First-principles data

At the LAK level, an As_Ge center in zinc-blende Sn0.5Ge0.5 (25% As) (remark: doubtful) shows a DOS near EF (about ±0.4 eV) of 0.254 states/eV per atom.

At the PW91 level, a neutral V_Ta center (site 2 of 3) in TaSiC2 (#156) (36-atom cell, from the pure elements) (remark: doubtful: it includes the strain energy of another functional's geometry) shows an E_form of 3.59 eV.